compound & system & theory & length of the newly formed O-Ti bond in the product [angstrom] & length of the newly formed H-O bond in the product [angstrom] \\
\hline
bare anatase TiO₂(101) & ligand transfer O* + Hhfac → O-H* + hfac*, which hands hfac to a top Ti atom (originally bonded to 5 O), surface unit cell of 1.55 nm² & r2SCAN+rVV10 & 2.07 & 1.00 \\